First-principles data

Calculations on BaKI3 (space group #63) with r2SCAN+rVV10 yield a computed SOC-corrected minimum direct gap of 3.88 eV.
Calculations on Sc4BBi2 (space group I4/mmm) with DFT (r2SCAN) yield an average volume per atom of 22.9 A^3/atom.